Computed values

| Crystal | Case | Functional | Remark | Result |
|---|---|---|---|---|
| wurtzite-structure GaN with 4.17% of its cation sites occupied by Gd | zero stress, one Ga46Gd2N48 SQS supercell, coherent switching path through the planar layered-hexagonal structure | r2SCAN+rVV10 | not checked against measurements | switching barrier 458.9 meV per formula unit; energy of the reversed state relative to the start, with the dopants left in place 0.0 meV per formula unit |
| wurtzite-structure AlN with 16.7% of its cation sites occupied by Y | (0001) film, εxx = εyy = -2%, single SQS cell (Al40Y8N48), lowest unconstrained switching pathway found, 48 f.u. switched | HSE06 on r2SCAN+rVV10 geometries | not checked against measurements | switching barrier 60.4 meV per formula unit |